Computed values

Re-Al compound Re₂Al (I4/mmm, tetragonal), 0.2 at.% excess Al by r²SCAN + dilute-defect thermodynamics (remark: this method missed its lab check on diffusion in compounds) → effective activation energy at 300 °C of diffusion by the Re antisite-vacancy pair, formation plus migration (along c) 11.13 eV